Computed values

Calculations on rhombohedral BaHgF<sub>4</sub> (R-3m) (2 GPa) with PBEsol yield a unit cell dimension a of 4.151 angstrom, a unit cell dimension c of 19.86 angstrom, a density of 6.958 g/cc, an average nearest-neighbor distance of 2.428 angstrom, a shortest bond length from Hg to its first coordination sphere of 2.335 angstrom and a longest Hg–X distance (X = first-shell neighbor) of 2.487 angstrom. Calculations on orthorhombic Ni<sub>2</sub>Ge with PBEsol yield a unit cell dimension a of 5.047 angstrom, a lattice constant b of 3.787 angstrom, a unit cell dimension c of 7.184 angstrom, a density of 9.191 g/cc and an average nearest-neighbor distance of 2.359 angstrom.